Simulation summary

With PBEsol, we obtain for rhombohedral NaRhF₆ in R-3 (+1% (0001) biaxial strain) a total magnetic moment per atom of 0.25 Bohr magnetons per atom.